Within DD-RSH-CAM, scandium tantalate in No. 119 (uniaxially strained by -2.25% along [001], zero transverse strain) is found to have a calculated smallest direct gap of 5.515 eV.
Ga2Al2P3As in Fmm2 was studied in DFT (r2SCAN), where its volume equals 21.0 Å³/atom.
Within TPSS, B2 Ir1 Ti2 in No. 127 is found to have a volume of 11.0 Å³/atom.
Within HSE06+D3(BJ), S1 Si1 Te1 in No. 14 is found to have a formation energy of -0.42 eV/atom.
Within PET-OMAD-S+D3(BJ) (machine-learned potential), Al1 In1 N4 Sc2 in No. 12 is found to have a volume of 10.6 Å³/atom.
Cr1 Hf2 N2 Zr1 in No. 38 was studied in DFT-PBEsol, where its calculated band gap equals 0.00 eV.
B4 Nb3 in No. 71 ((100)-plane biaxial strain: -0.8%) was studied in DFT (r2SCAN), where its lowest optical phonon at the zone centre (negative if imaginary) equals 198.7 cm⁻¹.
CsAgBr2 in P4/nmm was studied in DFT-PBEsol, where its calculated band gap equals 1.70 eV.
Within DFT (r2SCAN), Ca6 S1 Se3 Te2 in No. 12 is found to have a lowest optical phonon at the zone centre (negative if imaginary) of 62.40 cm⁻¹, a mean lattice thermal conductivity at 300 K of 4.574 W/(m K) and a mean lattice thermal conductivity at 300 K with a single isotope of each element of 4.668 W/(m K).
Within DFT-PBEsol, Ca2FeH6 in Fm-3m is found to have a bulk modulus of 64 GPa.
Within r2SCAN+D3(BJ), Al2 Mg2 S2 Se3 in No. 164 (remark: without LO-TO splitting) is found to have a highest zone-center phonon of 582 cm-1.
In1 Sc8 Zn1 Zr2 in No. 139 was studied in hybrid DFT (HSE06), where its lowest optical phonon at the zone centre (negative if imaginary) equals 75.39 cm⁻¹.
titanium orthosilicate in No. 65 was studied in mBJ, where its electron effective mass equals 1.12 m_e.
Ga2AlAs2P in Cm was studied in DFT (r2SCAN), where its hole mass (harmonic mean over directions) equals 0.261 m_e, its highest zone-centre vibration of the computed cell equals 427.4 cm⁻¹ and its energy of mixing from Ga2AlP3 and Ga2AlAs3 in the Cmc21 structure equals 6.197 meV/atom.
Ge1 Sn4 Te5 in No. 166 was studied in DFT-PBEsol, where its volume equals 30.0 Å³/atom.
Within r2SCAN+SOC, Zr2Se in P63/mmc is found to have a density of states within about 0.2 eV of the Fermi level of 0.510 states/eV per atom.